formula & space group & case & method & remark & result & experiment \\
\hline
Ta$_{2}$TiCN$_{2}$ & Cm, monoclinic & - & vdW-DF & - & volume 11.8 Å³/atom & - \\
ordered WS$_{1.5}$Se$_{0.5}$ & P3m1, trigonal & +1% axial strain in the [11$\bar{2}$0] direction & GLLB-SC & - & hole mass (harmonic mean over directions) 0.684 m_e & - \\
ScTa & P$\bar{3}$m1, trigonal & - & rSCAN & - & density of states within about 0.2 eV of the Fermi level 1.095 states/eV per atom; mean Fermi velocity 2.280 10⁵ m/s & - \\
ordered NaGaS$_{0.25}$Se$_{1.75}$ & P3m1, trigonal & - & r²SCAN+D3(BJ) & - & volume 25.6 Å³/atom & - \\
Sm$_{4}$MnCd & F$\bar{4}$3m, cubic & - & DFT-PBE & - & formation energy -0.04 eV/atom & - \\
SnSSe & - & 2D sheet & DFT-PBEsol & - & mean in-plane Young's modulus of the sheet 65.48 N/m & - \\
PbZr$_{3}$C$_{2}$Ge$_{2}$ & Cmm2, orthorhombic & - & SevenNet-0 (machine-learned potential) & doubtful: it relaxed to a cell whose proportions differ from the given one's by over 8% & volume 22.3 Å³/atom & - \\
ordered ZnSi$_{0.25}$Ge$_{0.75}$N$_{2}$ & P1, triclinic & -1.2% axial strain in the [010] direction & revPBE+D3(BJ) & - & calculated smallest direct gap 2.185 eV & - \\
ZrTi2GeO8 & Cm & +1.5% shear strain between [100] and [010] & DFT (LDA) & doubtful & mean electron effective mass 0.98 m_e & - \\
alpha-Al$_{2}$O$_{3}$ & R$\bar{3}$c, rhombohedral & - & RPBE & - & bulk modulus 222 GPa & bulk modulus 257 GPa (corundum, isothermal) \\
AgLi$_{3}$H$_{8}$N$_{4}$ & I$\bar{4}$, tetragonal & - & vdW-DF-C09 & - & mean electron effective mass 0.51 m_e & - \\
ordered TiTa$_{0.5}$Nb$_{0.5}$Si$_{4}$ & Pm, monoclinic & - & DFT-PBEsol & - & density of states within about 0.4 eV of the Fermi level 0.402 states/eV per atom & - \\